Sc3Al2N5 in R-3m, +2.4% biaxial strain in the (0001) plane by PBE -> out-of-plane strain normal to (0001) -0.871 %
CoNi3 in R-3m by PET-OMat-S (machine-learned potential) (remark: without LO-TO splitting) -> highest phonon wavenumber at q = 0 (without LO–TO splitting) 295 cm^-1
Pb$_3$ZrTi$_2$O$_9$ in Cm by LDA -> hole eff. mass (directional harmonic avg.) 0.509 mₑ
HfZrGeSnO$_8$ in I-4 by PBE -> E$_{form}$ -2.47 eV/atom
Ge$_6$TeSe$_5$ in Cm by PBE -> calculated VBM–CBM gap 0.29 eV
CsRbPtCl6 in F-43m by PBEsol -> average volume per atom 28.2 Å3/atom
Co$_3$GaSnS$_2$ in R-3m by PBE (remark: doubtful: it includes the strain energy of another functional's geometry) -> E$_{form}$ -0.27 eV/atom
Cd$_2$SeTe in R-3m by PBE -> mass per unit volume 6.822 g/cm3, average nearest-neighbour interatomic distance 2.939 angstrom, a-axis length 4.180 angstrom, c-axis length 20.82 angstrom, mean distance d$_{avg}$ of the 6 nearest atoms from the Cd site 2.974 angstrom
Al$_2$ZrO$_5$ in Cmcm by rigid-ion Morse (force field) -> G$_{Hill}$ 76.11 GPa, Young's modulus (Voigt–Reuss–Hill average) 202.7 GPa, Poisson's ratio from the Hill-averaged bulk and shear moduli 0.331, polycrystalline longitudinal sound velocity 8.509 km s⁻¹, polycrystalline transverse sound velocity 4.273 km s⁻¹, Debye temperature Θ$_D$ from the average sound velocity 637.5 K
Li2CaMgAsPO8 in P3 by MACE-MPA-0 (machine-learned potential) (remark: without LO-TO splitting) -> highest phonon wavenumber at q = 0 (without LO–TO splitting) 1055 cm^-1
Rb$_3$CrCl$_6$ in I4/mmm by LDA+U -> maximum local spin moment 3.084 μB
Sn$_2$GeSiO$_8$ in I-4 by PBEsol -> mass per unit volume 6.396 g/cm3, average nearest-neighbour interatomic distance 1.786 angstrom, a-axis length 4.753 angstrom, c-axis length 10.71 angstrom, mean distance d$_{avg}$ of the 8 nearest atoms from the Sn site 2.200 angstrom